Simulation summary

magnesium nickel silicide Mg2NiSi in P6_3/mmc, (0001) surface plane by PET-MAD, on structures that it relaxed and DFT didn't (remark: on (0001), nearest to Mg and Ni) => E_a(H2(g) dissociative adsorption, MLIP//MLIP) 0.77 eV, MLIP transition-state energy for H2 dissociation on MLIP-relaxed structures 0.77 eV, H2 dissociation final-state energy E_FS (adjacent fragments, ML potential energies and geometries) 0.06 eV
titanium tin carbide Ti5Sn3C3 in R3m, (0001) surface plane by PET-MAD (on structures that it relaxed, not DFT) => E_a(H2(g) dissociative adsorption, MLIP//MLIP) 1.00 eV, ΔE‡(H2* dissociation, MLIP//MLIP) 1.12 eV
magnesium nickel silicide Mg5Ni2Si4 in C2/m, (100) surface plane by PET-MAD (on structures that it relaxed, not DFT) => E_a(H2(g) dissociative adsorption, MLIP//MLIP) 0.28 eV
manganese gallium carbide Mn3GaC in Pm-3m, (100) surface plane by PET-MAD, on structures that it relaxed and DFT didn't (remark: on the Mn2C side of (100), with the saddle 0.32 eV below the gas) => E_a(H2(g) dissociative adsorption, MLIP//MLIP) 0.00 eV
thorium palladium germanide ThPd2Ge2 in I4/mmm, (103) surface plane by PET-MAD (on structures that it relaxed, not DFT) => E_a(H2(g) dissociative adsorption, MLIP//MLIP) 0.29 eV, ΔE‡(H2* dissociation, MLIP//MLIP) 0.34 eV
ZrGeAs in P4/nmm, (001) surface plane by PET-MAD (on structures that it relaxed, not DFT) => E_a(H2(g) dissociative adsorption, MLIP//MLIP) 0.85 eV, ΔE‡(H2* dissociation, MLIP//MLIP) 0.91 eV
neodymium copper germanide Nd3Cu4Ge4 in Immm, (121) surface plane by PET-MAD (on structures that it relaxed, not DFT) => E_a(H2(g) dissociative adsorption, MLIP//MLIP) 0.00 eV
BaPtSi in P213, (110) surface by PET-MAD, on structures that it relaxed and DFT didn't (remark: on (110), nearest to Ba and Si) => E_a(H2(g) dissociative adsorption, MLIP//MLIP) 0.33 eV, MLIP transition-state energy for H2 dissociation on MLIP-relaxed structures 0.33 eV, H2 dissociation final-state energy E_FS (adjacent fragments, ML potential energies and geometries) -0.20 eV